Simulation summary

r2SCAN+rVV10 predicts that rubidium tetrafluoroaluminate (P4/mbm) has a magnetization M of 0.00 μB per atom.

r2SCAN meta-GGA predicts that the (102) surface of AlRhCa (Pnma) has an E_surf of 1.05 J/m².

r2SCAN meta-GGA predicts that Co₂UAsN (Cmcm) has a theoretical density of 11.09 g/cm3, a decomposition energy ΔE_d (compound minus competing phases) of 168 meV atom⁻¹, a cohesive energy of 5.20 eV atom⁻¹ and a D(E_F) of 0.57 per eV per atom.

r2SCAN meta-GGA predicts that Ga₁₆Co₁₅Hf (Fm3̄m) has a shear modulus of 71 GPa and an elastic modulus of 188 GPa.

HSE06 hybrid DFT gives Al7Sb5Te3 (R3m) a calculated E_gap of 1.61 eV.

r2SCAN+rVV10 predicts that ThTe4 (P4/mcc) has a theoretical density of 6.53 g/cm3, a decomposition energy ΔE_d (compound minus competing phases) of 98 meV atom⁻¹ and a cohesive energy of 4.09 eV atom⁻¹.

r2SCAN meta-GGA gives IrY₃Ge₂ (Cmcm) a formation energy of -0.94 eV atom⁻¹.

r2SCAN meta-GGA gives Sn₃Ni₄Zr₄Sb (P4̄3m) a magnetization M of 0.00 μB per atom.